Simulation summary

Within transition-state theory on rev-vdW-DF2//r2SCAN+rVV10, the etch step (*Ge)(*GeH)2GeF + HF(g) → (*GeH)2GeF2 + *GeH (HF breaking the Ge-Ge back bond) on Ge(110), with one H on each top Ge atom (1.36 nm² cell) (remark: r2SCAN+rVV10 missed its lab check on barriers) is found to have a log₁₀ of the barrier-crossing rate (s⁻¹ per free site) from the gas phase at 25 °C and 1 Torr of -17.4, a log₁₀ of the barrier-crossing rate (s⁻¹ per free site) from the gas phase at 250 °C and 1 Torr of -8.5, a log₁₀ of the barrier-crossing rate (s⁻¹ per free site) from the gas phase at 600 °C and 1 Torr of -3.8, a base-10 logarithm of the first-order rate constant in s⁻¹ for reaction of the adsorbed reactant at 25 °C of -13.7, a base-10 logarithm of the first-order rate constant in s⁻¹ for reaction of the adsorbed reactant at 250 °C of -2.4 and a base-10 logarithm of the first-order rate constant in s⁻¹ for reaction of the adsorbed reactant at 600 °C of 3.6.
Within transition-state theory on HSE06-D3(BJ)//r2SCAN+rVV10 with a ωB97M-V cluster correction, the reaction N-SiH2(NEt2)* + NH2 → N-SiH2(NEtCHMe)* + NH3 (hydrogen abstraction by a radical; following N-H* + SiH2(NEt2)2 → N-SiH2(NEt2)* + HNEt2; the grafted Si is bonded to one NH of the surface) on β-Si₃N₄(0001) functionalized with 6.0 NH₂ and 6.0 NH per square nanometer (computational cell spanning 1.50 nm^2) (remark: not checked against measurements) is found to have a log10 of the barrier-crossing rate in s⁻¹ per vacant site from the gas phase at 100 °C and 1 Torr of 1.4, a log10 of the barrier-crossing rate in s⁻¹ per vacant site from the gas phase at 200 °C and 1 Torr of 1.9, a log10 of the barrier-crossing rate in s⁻¹ per vacant site from the gas phase at 300 °C and 1 Torr of 2.3 and a log10 of the barrier-crossing rate in s⁻¹ per vacant site from the gas phase at 400 °C and 1 Torr of 2.6.
The reaction O-H* + SnI4 → O-SnI3* + HI (first ligand exchange) on α-cristobalite SiO₂(101) surface with 4.9 single silanol groups/nm² (computational cell spanning 1.63 nm^2) was studied in transition-state theory on HSE06-D3(BJ)//r2SCAN+rVV10 (remark: r2SCAN+rVV10 missed its lab check on barriers), where its log10 of the barrier-crossing rate in s⁻¹ per vacant site from the gas phase at 100 °C and 1 Torr equals -4.9, its log10 of the barrier-crossing rate in s⁻¹ per vacant site from the gas phase at 200 °C and 1 Torr equals -4.1, its log10 of the barrier-crossing rate in s⁻¹ per vacant site from the gas phase at 300 °C and 1 Torr equals -3.6, its log10 of the barrier-crossing rate in s⁻¹ per vacant site from the gas phase at 400 °C and 1 Torr equals -3.3, its log10 of the first-order rate constant in s⁻¹ for barrier crossing from the adsorbed state at 100 °C equals -4.3 and its log10 of the first-order rate constant in s⁻¹ for barrier crossing from the adsorbed state at 200 °C equals -1.0.
Within transition-state theory on HSE06-D3(BJ)//r2SCAN+rVV10, the etch step (*Si)(*SiH)2Si(OH) + HF(g) → (*SiH)2SiF(OH) + *SiH (HF breaking the Si-Si back bond) on Si(110), with one H on each top Si atom (1.25 nm² cell) (remark: r2SCAN+rVV10 missed its lab check on barriers) is found to have a log₁₀ of the barrier-crossing rate (s⁻¹ per free site) from the gas phase at 25 °C and 1 Torr of -24.5, a log₁₀ of the barrier-crossing rate (s⁻¹ per free site) from the gas phase at 250 °C and 1 Torr of -12.5, a log₁₀ of the barrier-crossing rate (s⁻¹ per free site) from the gas phase at 600 °C and 1 Torr of -6.1, a base-10 logarithm of the first-order rate constant in s⁻¹ for reaction of the adsorbed reactant at 25 °C of -21.5, a base-10 logarithm of the first-order rate constant in s⁻¹ for reaction of the adsorbed reactant at 250 °C of -6.9 and a base-10 logarithm of the first-order rate constant in s⁻¹ for reaction of the adsorbed reactant at 600 °C of 0.9.
Within transition-state theory on r2SCAN+rVV10, the reaction O-AlMe2* + N2O → O-AlMe(OMe)* + N2 (oxidant's insertion; following O-H* + AlMe3 → O-AlMe2* + CH4; the grafted Al is bonded to one O and one OH of the surface) on α-Al₂O₃(0001), hydroxylated, 15.3 bridging OH groups/nm² (1.37 nm² simulation cell) (remark: not checked against measurements) is found to have a log10 r (r in s⁻¹ per free site), from the gas phase at 1 Torr and 100 °C of -12.7, a log10 r (r in s⁻¹ per free site), from the gas phase at 1 Torr and 200 °C of -9.5, a log10 r (r in s⁻¹ per free site), from the gas phase at 1 Torr and 300 °C of -7.4, a log10 r (r in s⁻¹ per free site), from the gas phase at 1 Torr and 400 °C of -5.8, a log₁₀ of the first-order rate constant for reaction from the adsorbed state, in s⁻¹, at 100 °C of -7.5 and a log₁₀ of the first-order rate constant for reaction from the adsorbed state, in s⁻¹, at 200 °C of -3.4.
The etch step CH3F(g) → CH3 (on 1 As) + F (on 1 In) (CH3F breaking its C-F bond) on unpassivated InAs(110) surface (lateral cell size: 1.57 nm²) was studied in transition-state theory on RPBE//r2SCAN+rVV10 (remark: not checked against measurements), where its log₁₀ of the barrier-crossing rate (s⁻¹ per free site) from the gas phase at 25 °C and 1 Torr equals -13.2, its log₁₀ of the barrier-crossing rate (s⁻¹ per free site) from the gas phase at 250 °C and 1 Torr equals -6.8 and its log₁₀ of the barrier-crossing rate (s⁻¹ per free site) from the gas phase at 600 °C and 1 Torr equals -3.1.
Within transition-state theory on rev-vdW-DF2//r2SCAN+rVV10, the reaction SiHCl(g) + H* → SiH2Cl* (insertion in a surface bond) at a surface Si atom on H-covered 3C-SiC(001) 2×1 surface (1.52 nm² simulation cell) (remark: not checked against measurements) is found to have a log10 r (r in s⁻¹ per free site), from the gas phase at 1 Torr and 1100 °C of 3.1, a log10 r (r in s⁻¹ per free site), from the gas phase at 1 Torr and 1350 °C of 3.0, a log10 r (r in s⁻¹ per free site), from the gas phase at 1 Torr and 1600 °C of 2.9, a log₁₀ of the first-order rate constant for reaction from the adsorbed state, in s⁻¹, at 1100 °C of 12.1, a log₁₀ of the first-order rate constant for reaction from the adsorbed state, in s⁻¹, at 1350 °C of 12.2 and a log₁₀ of the first-order rate constant for reaction from the adsorbed state, in s⁻¹, at 1600 °C of 12.2.
The etch step *HfF5 + HF(g) → *HfF5-F + H (on 1 O) (HF splitting its H-F bond) on amorphous HfO2 with 6.7 F per nm² (at a site where one Hf atom starts bonded to F at 1.89, F at 2.06, F at 2.09, F at 2.15, F at 2.16, O at 1.96 Å, 1.19 nm² cell) was studied in transition-state theory on ωB97M-V//r2SCAN+rVV10 (remark: not checked against measurements; one patch of a glass that a learned potential made; one site of one small amorphous model; the surface is metastable, as it has a lower form), where its log10 r (r in s⁻¹ per free site) from the gas phase at 1 Torr, 250 °C equals 4.9, its log10 r (r in s⁻¹ per free site) from the gas phase at 1 Torr, 600 °C equals 3.9, its log10 of the first-order rate constant in s⁻¹ for reaction of the adsorbed reactant at 25 °C equals 9.0, its log10 of the first-order rate constant in s⁻¹ for reaction of the adsorbed reactant at 250 °C equals 10.3 and its log10 of the first-order rate constant in s⁻¹ for reaction of the adsorbed reactant at 600 °C equals 11.0.